crystal & case & method & remark & result \\
\hline
S substituting for Cu at the coincidence interface of Al-terminated θ-CuAl2(001) with two sheets of graphene & one solute atom per 1.08 nm², matched at 3:20 surface cells, rotated by 15°, graphene strained by 3.5% and -0.4% & r²SCAN+rVV10 & not checked against measurements; an idealized interface, with no sites tried inside the graphene & free surface segregation energy, bulk CuAl$_{2}$ substitutional site → CuAl$_{2}$ fracture surface (negative when surface-bound) -2.10 eV \\
P substituting for Cu at the coincidence interface of Al-terminated θ-CuAl2(001) with TiN(001) & area per solute 0.72 nm², supercell with 1:4 surface cells, rotation angle 0°, in-plane strains in TiN of 0.3% and 0.3% & DFT-r2SCAN & not checked against measurements; an idealized interface, with no sites tried inside the TiN & FS segregation energy on the TiN side of the fracture with respect to substitutional solute in bulk CuAl$_{2}$ (negative favors segregation) 0.08 eV \\
Cl substituting for Cu at the coincidence interface of Al-terminated θ-CuAl2(001) with Ti(0001) & interfacial solute density of one atom per 1.08 nm², 3:15 surface cells in coincidence at 15°, titanium layer strained by 0.1% and -3.6% & DFT-r2SCAN & not checked against measurements; an idealized interface, with no sites tried inside the Ti; the partner has distorted; the host has moments that may be an artifact; the interface was relaxed in a higher electronic state; the conductor would break within itself first & free surface segregation energy, bulk CuAl$_{2}$ substitutional site → CuAl$_{2}$ fracture surface (negative when surface-bound) -3.13 eV \\